Task: estimate the DD-PBE0 on HSE06 geometries result for an Al–Ga defect pair (Al_In–Ga_In) in bixbyite indium(III) oxide (charge +1, spin 1/2, on the In site with 6 O at a mean 2.18 Å and the In site with 6 O at a mean 2.19 Å, about C1 symmetry, nucleus: In with 6 O at 2.09 to 2.36 Å, 4.77 Å from the atom with the most spin).
Answer: quadrupolar coupling constant C_Q of ¹¹⁵In -216 MHz and spin density integrated over the atom's Voronoi cell 0.001 electrons